- tetragonal Nb4CoSi (P4/mcc, #124): PBEsol mean atomic volume 15.6 Å³/atom